{"compound": "A15 Nb3In", "system": "at 12 gigapascals", "method": "r2SCAN+SOC", "N(E) within ~0.2 eV of EF [states/eV per atom]": 1.357}
{"compound": "trigonal TiWAlC", "space_group": "P-3m1", "method": "GGA-PBEsol", "N(E) within ~0.2 eV of EF [states/eV per atom]": 0.339, "arithmetic mean of the Voigt and Reuss shear moduli [GPa]": 122.3, "Young's modulus (Voigt–Reuss–Hill average) [GPa]": 296.9, "C11 [GPa]": 306.9, "C12 [GPa]": 54.28, "C13 [GPa]": 132.3}
{"compound": "TiGaSi", "space_group": "Cmcm", "system": "-1.2% biaxial strain in the (001) plane", "method": "HSE06", "N(E) within ~0.2 eV of EF [states/eV per atom]": 0.334, "strain energy [meV atom⁻¹]": 3.639, "mean biaxial stress (tension positive) [GPa]": -3.285}
{"compound": "rhombohedral NiCu2In4", "space_group": "R-3m", "system": "under biaxial strain of +2% in the (0001) plane", "method": "r²SCAN", "N(E) within ~0.2 eV of EF [states/eV per atom]": 0.422, "mean biaxial stress (tension positive) [GPa]": 1.925}
{"compound": "trigonal ordered TiS1.5Te0.5", "space_group": "P3m1", "method": "r2SCAN-L", "N(E) within ~0.2 eV of EF [states/eV per atom]": 0.359}
{"compound": "orthorhombic Nb3Al5", "space_group": "Fmm2", "method": "r²SCAN", "N(E) within ~0.2 eV of EF [states/eV per atom]": 0.627}
{"compound": "hexagonal VIrPd", "space_group": "P6_3/mmc", "method": "mBEEF", "N(E) within ~0.2 eV of EF [states/eV per atom]": 1.067}
{"compound": "monoclinic CuAl3", "space_group": "P2/c", "method": "GGA-PBEsol", "N(E) within ~0.2 eV of EF [states/eV per atom]": 0.343}
{"compound": "orthorhombic Ca2RhSi", "space_group": "Amm2", "method": "GGA-PBEsol", "N(E) within ~0.2 eV of EF [states/eV per atom]": 0.556, "Fermi velocity averaged over the Fermi surface [10⁵ m/s]": 3.788, "arithmetic mean of the Voigt and Reuss shear moduli [GPa]": 22.11, "Young's modulus (Voigt–Reuss–Hill average) [GPa]": 57.87, "directionally averaged bare plasma frequency [eV]": 3.575, "direction-averaged resistivity scaling figure of merit (ρ0λ) [10⁻¹⁶ Ω m²]": 18.43}
{"compound": "tetragonal Mg2LaZn2", "space_group": "I4/mmm", "system": "under biaxial strain of -1% in the (110) plane", "method": "LDA", "N(E) within ~0.2 eV of EF [states/eV per atom]": 0.893, "strain energy [meV atom⁻¹]": 1.519, "mean biaxial stress (tension positive) [GPa]": -1.006}
{"compound": "rhombohedral Sr2Pd3Ge", "space_group": "R-3m", "method": "r²SCAN", "N(E) within ~0.2 eV of EF [states/eV per atom]": 0.417, "directionally averaged bare plasma frequency [eV]": 4.243, "basal-plane Drude plasma energy ħω_p [eV]": 3.548, "c-axis Drude plasma frequency [eV]": 5.370, "direction-averaged resistivity scaling figure of merit (ρ0λ) [10⁻¹⁶ Ω m²]": 17.36, "ρ0λ within the basal plane [10⁻¹⁶ Ω m²]": 23.44}
{"compound": "LaIrGe3", "space_group": "I4mm", "method": "r²SCAN", "N(E) within ~0.2 eV of EF [states/eV per atom]": 0.288}
{"compound": "tetragonal ZrRh2Li", "space_group": "P4/mmm", "method": "HSE12", "N(E) within ~0.2 eV of EF [states/eV per atom]": 0.325, "Fermi velocity averaged over the Fermi surface [10⁵ m/s]": 7.049}
{"compound": "tetragonal ScAg2Ga", "space_group": "P4/mmm", "system": "using the ScPd2Ga cell parameters", "method": "GGA-PBEsol", "N(E) within ~0.2 eV of EF [states/eV per atom]": 0.419, "Fermi velocity averaged over the Fermi surface [10⁵ m/s]": 5.547, "directionally averaged bare plasma frequency [eV]": 5.258, "basal-plane Drude plasma energy ħω_p [eV]": 5.682, "c-axis Drude plasma frequency [eV]": 4.285, "direction-averaged resistivity scaling figure of merit (ρ0λ) [10⁻¹⁶ Ω m²]": 12.19}
{"compound": "tetragonal YIrGa5", "space_group": "P4/mmm", "method": "HSE06", "N(E) within ~0.2 eV of EF [states/eV per atom]": 0.282, "arithmetic mean of the Voigt and Reuss shear moduli [GPa]": 53.94, "Young's modulus (Voigt–Reuss–Hill average) [GPa]": 136.7, "C11 [GPa]": 194.5, "C12 [GPa]": 33.69, "C13 [GPa]": 61.96}
{"compound": "hexagonal TiMoS2Se2", "space_group": "P-6m2", "method": "rSCAN", "N(E) within ~0.2 eV of EF [states/eV per atom]": 0.420}
{"compound": "ZrV4W", "space_group": "F-43m", "method": "r²SCAN", "N(E) within ~0.2 eV of EF [states/eV per atom]": 1.466, "directionally averaged bare plasma frequency [eV]": 2.760, "direction-averaged resistivity scaling figure of merit (ρ0λ) [10⁻¹⁶ Ω m²]": 11.88}
{"compound": "rhombohedral Ta2Fe3Mn", "space_group": "R-3m", "method": "GGA-PBEsol", "remark": "doubtful", "N(E) within ~0.2 eV of EF [states/eV per atom]": 1.149, "spin polarisation in the vicinity of the Fermi level [%]": -13.44, "arithmetic mean of the Voigt and Reuss shear moduli [GPa]": 118.0, "Young's modulus (Voigt–Reuss–Hill average) [GPa]": 303.2, "C11 [GPa]": 424.1, "C12 [GPa]": 185.3}
{"compound": "hexagonal Ti2As", "space_group": "P-62m", "method": "rev-vdW-DF2", "remark": "doubtful: the average over energy may be far from the value at the Fermi level itself, and can even change the other way", "N(E) within ~0.2 eV of EF [states/eV per atom]": 1.203}
{"compound": "TiNbNi", "space_group": "Ima2", "method": "SCAN", "N(E) within ~0.2 eV of EF [states/eV per atom]": 1.053}
{"compound": "fluorite-type PtSn2", "method": "LDA", "N(E) within ~0.2 eV of EF [states/eV per atom]": 0.342, "Fermi velocity averaged over the Fermi surface [10⁵ m/s]": 8.807, "arithmetic mean of the Voigt and Reuss shear moduli [GPa]": 27.80, "Young's modulus (Voigt–Reuss–Hill average) [GPa]": 77.16, "C11 [GPa]": 159.9, "C12 [GPa]": 91.45}
{"compound": "hexagonal HfCuGe", "space_group": "P6_3/mmc", "method": "GGA-PBEsol", "N(E) within ~0.2 eV of EF [states/eV per atom]": 0.356, "directionally averaged bare plasma frequency [eV]": 4.168, "basal-plane Drude plasma energy ħω_p [eV]": 3.463, "c-axis Drude plasma frequency [eV]": 5.303, "direction-averaged resistivity scaling figure of merit (ρ0λ) [10⁻¹⁶ Ω m²]": 15.93, "ρ0λ within the basal plane [10⁻¹⁶ Ω m²]": 21.76}
{"compound": "VNb3C2N2", "space_group": "P3m1", "method": "r2SCAN+SOC", "N(E) within ~0.2 eV of EF [states/eV per atom]": 0.576}
{"compound": "tetragonal TaRu3Ge2", "space_group": "P4/mmm", "system": "+1.6% [001] uniaxial strain, lateral dimensions fixed", "method": "GGA-PBEsol", "N(E) within ~0.2 eV of EF [states/eV per atom]": 0.609, "axial stress under uniaxial loading (tensile positive) [GPa]": 5.751}
{"compound": "orthorhombic CuRh3Al4", "space_group": "Pmmm", "method": "r²SCAN", "N(E) within ~0.2 eV of EF [states/eV per atom]": 0.378}
{"compound": "cubic Ti3Sb", "space_group": "Pm-3n", "method": "HSE06", "N(E) within ~0.2 eV of EF [states/eV per atom]": 1.303}
{"compound": "cubic Pt", "space_group": "Fm-3m", "system": "(110)-plane biaxial strain: +1%, cell clamped out of plane", "method": "SOGGA", "N(E) within ~0.2 eV of EF [states/eV per atom]": 1.787, "Fermi velocity averaged over the Fermi surface [10⁵ m/s]": 4.327, "directionally averaged bare plasma frequency [eV]": 8.812, "direction-averaged resistivity scaling figure of merit (ρ0λ) [10⁻¹⁶ Ω m²]": 3.447, "strain energy [meV atom⁻¹]": 6.047, "mean biaxial stress (tension positive) [GPa]": 6.214, "experiment": "unstrained Pt (Fm-3m): plasma energy = 6.6 eV (300 K, infrared Drude fit)"}
{"compound": "Ba2ScZrO6", "space_group": "C2/m", "system": "on the lattice of Ba2YZrO6", "method": "r²SCAN", "N(E) within ~0.2 eV of EF [states/eV per atom]": 0.688}
{"compound": "tetragonal HfCuSi2", "space_group": "P4/nmm", "method": "HSE06", "N(E) within ~0.2 eV of EF [states/eV per atom]": 0.316}
{"compound": "tetragonal Y2CuZnBi2O2", "space_group": "P-4m2", "method": "BEEF-vdW", "N(E) within ~0.2 eV of EF [states/eV per atom]": 0.154}
{"compound": "Ta2Pd", "space_group": "P4/nmm", "system": "+2.25% shear strain between [001] and [100]", "method": "GGA-PBEsol", "N(E) within ~0.2 eV of EF [states/eV per atom]": 0.808, "strain energy [meV atom⁻¹]": 2.635, "τ_shear [GPa]": 2.185}
{"compound": "tetragonal BaEu3Zn2", "space_group": "P4mm", "method": "HISS", "N(E) within ~0.2 eV of EF [states/eV per atom]": 0.694, "spin polarisation in the vicinity of the Fermi level [%]": -5.96, "highest spin magnetic moment among all atomic sites [μ_B]": 7.139}